compound & space group & functional & remark & ΔH$_f$ [eV per atom] \\
\hline
VO$_2$Br & P4/mmm & DFT-PBEsol & doubtful: it includes the strain energy of another functional's geometry & -1.69 \\
PbZn$_5$Se$_6$ & P3m1 & MACE-MPA-0 (machine-learned potential) & - & -0.65 \\